Calculated properties

Formula & Space group & System & Theory & Remark & Result \\
\hline
cubic Bi₂Ir₂O₇ & No. 227 & -0.8% strain applied along the [111] axis & PET-MAD-S 1.6 (machine-learned potential) & - & total energy per atom referenced to zero strain 0.559 meV atom⁻¹; uniaxial normal stress (compression negative) -1.851 GPa \\
tetragonal NaLaTi₂O₆ & No. 123 & +2% (100) biaxial strain & PET-OMAD-S (machine-learned potential) & - & total energy per atom referenced to zero strain 9.901 meV atom⁻¹; mean in-plane stress σ_∥ (positive = tensile) 6.663 GPa \\
chalcopyrite CuBSe2 & I-42d & -1.5% biaxial strain in the (001) plane & vdW-DF-cx & - & total energy per atom referenced to zero strain 3.702 meV atom⁻¹; mean in-plane stress σ_∥ (positive = tensile) -2.193 GPa \\
hexagonal MoAu₅ & No. 189 & +1% (0001) biaxial strain & MACE-MPA-0 (machine-learned potential) & - & total energy per atom referenced to zero strain 1.935 meV atom⁻¹; mean in-plane stress σ_∥ (positive = tensile) 1.706 GPa \\
hexagonal Ti₃Al & No. 194 & +0.5% (11-20) biaxial strain & DFT (PBEsol) & - & total energy per atom referenced to zero strain 0.542 meV atom⁻¹; mean in-plane stress σ_∥ (positive = tensile) 1.102 GPa \\
monoclinic Cr₂TiTe₂Se₂ & No. 8 & -1.5% strain applied along the [100] axis & PET-OMat-S (machine-learned potential) & - & total energy per atom referenced to zero strain 1.069 meV atom⁻¹; uniaxial normal stress (compression negative) -1.045 GPa \\
Ag5Al4 & P-1 & -1.5% uniaxial strain along [001] & EAM (force field) & - & total energy per atom referenced to zero strain 1.183 meV atom⁻¹; uniaxial normal stress (compression negative) -1.528 GPa \\
monoclinic Cd₅ZnS₂Te₄ & No. 8 & +3% (001) biaxial strain & DFT (r2SCAN) & doubtful: two programs disagree under PBEsol & total energy per atom referenced to zero strain 12.93 meV atom⁻¹ \\